Computed values

When Co3CuAl2 in P4mm is calculated with HISS, the net magnetic moment is 0.8 μB/atom.
We ran DFT-PBEsol on Ti2Au2AlTl in P-4m2 and found that its shear modulus (Hill average) is 46.69 GPa, its Young's modulus (Hill average) is 124.2 GPa, its energy of mixing from TiAuAl and TiAuTl in the F-43m structure is -5.364 meV/atom, its Poisson's ratio (Hill average) is 0.330, its longitudinal speed of sound in a polycrystal is 4.254 km/s and its transverse speed of sound in a polycrystal is 2.142 km/s.
When ScAu2Al in Fm-3m is calculated with DFT (LDA), the density of states within about 0.4 eV of the Fermi level is 0.416 states/eV per atom.
We ran DFT (LDA) on an antimony substitutional on titanium in γ-CuTi-type TiAg (1/16 substitution) and found that its density of states within about 0.4 eV of the Fermi level is 0.669 states/eV per atom.
When L12 PtNi3 in Pm-3m is calculated with DFT-PBEsol, the net magnetic moment is 0.6 μB/atom. Measurements on PtNi3 (Pm-3m) find a saturation moment per atom of 0.415 μB (Cu3Au type, 0 K, ordered state).
When Cr₄NiGaS₈ in No. 216 is calculated with DFT-HSE06 (remark: doubtful), the largest spin moment on one atom is 3.005 μB.
We ran SCAN+rVV10 on the FeCo₃Ga₂ (110) surface in No. 123 (slab thickness = 8.0 Å) and found that its density of states within about 0.2 eV of the Fermi level is 0.551 states/eV per atom, its spin polarisation near the Fermi level is -17.70 % and its largest spin moment on one atom is 3.081 μB.
We ran DFT-r2SCAN on K₂Na₂ThO₄ in No. 12 and found that its formation energy is -2.3 eV/atom.
When a neutral niobium-on-zirconium antisite (site 1 of 2) in Zr₂Ti₂NbN₅ in No. 160 (40-atom simulation cell) is calculated with r²SCAN+SOC (remark: doubtful: the cells may differ in a second way, such as a distortion that only some of them made, so their differences needn't come from the stated change), the density of states within about 0.4 eV of the Fermi level is 0.376 states/eV per atom.
We ran DFT-PBEsol on In2AlPAs2 in I-4m2 (remark: doubtful) and found that its mean electronic relative permittivity is 12.70 and its long-wavelength refractive index (mean over directions) is 3.564.
When Hf₅NbN₆ in No. 155 is calculated with MS-B86bl, the density of states within about 0.4 eV of the Fermi level is 0.275 states/eV per atom.
We ran DFT-HSE06 on the PdNiGe (101̄0) surface in No. 189 (slab thickness = 21.5 Å) (remark: doubtful: it includes the strain energy of another functional's geometry) and found that its surface energy is 1.6 J/m2.
When an isolated sheet of Al₃B₅N₅P₃ in No. 8 (2 monolayers) is calculated with r²SCAN+D3(BJ)-ATM, the hole mass (harmonic mean over directions) is 0.308 m_e.
When MgMn₂Zn₃Se₆ in No. 189 is calculated with DFT-r2SCAN, the volume is 23 Å³/atom.
We ran DFT-PBEsol on Li substituting for Nb in Nb3S4 in P63/m (1 in 12) and found that its substitution energy is 0.6 eV.
When the YTiNbIr₂ (100) surface in No. 119 (slab thickness = 6.5 Å) is calculated with DFT (LDA), the density of states within about 0.2 eV of the Fermi level is 1.136 states/eV per atom.
When a slab model of the (100) surface of CdCoOS (thickness ≈ 11 Å, indices referred to the ordered cell, Zn substituted for the outermost Cd) is calculated with DFT-PBEsol (remark: doubtful: the cells may differ in a second way, such as a distortion that only some of them made, so their differences needn't come from the stated change), the density of states within about 0.2 eV of the Fermi level is 0.518 states/eV per atom, the spin polarisation near the Fermi level is -66.14 % and the largest spin moment on one atom is 2.174 μB.
We ran TASK on TaB in No. 11 and found that its density of states within about 0.4 eV of the Fermi level is 0.194 states/eV per atom.
We ran DFT (LDA) on the CsHgBrI₂ (010) surface in No. 11 (slab thickness = 16.8 Å) and found that its ionization energy is 6.2 eV.
We ran DFT-PBEsol on the ScAu₂Si (001) surface in No. 63 (slab thickness = 3.5 Å) and found that its density of states within about 0.2 eV of the Fermi level is 0.929 states/eV per atom.
We ran rVV10 on a sheet of TaWS4 in Pmmn (1 layer) and found that its computed band gap is 0.0 eV.
We ran DFT-PBEsol on Pd₃Ge₄ in No. 12 and found that its lattice constant a is 6.823 Å, its lattice constant b is 3.920 Å, its lattice constant c is 9.257 Å, its density is 8.438 g/cm³, its mean distance to the nearest neighbour is 2.538 Å and its mean distance from Pd to its 8 nearest neighbours is 2.601 Å.
When the ZrIrGa₂ (001) surface in No. 63 (slab thickness = 12.8 Å) is calculated with DFT-PBEsol, the computed band gap is 0.0 eV.
We ran DFT-HSE06 on TaCo₆Al₅ in No. 65 and found that its net magnetic moment is 0.3 μB/atom.